When KNaMg2As2 (P4mm) is calculated with r²SCAN+rVV10, the heat of formation is -0.80 eV atom⁻¹.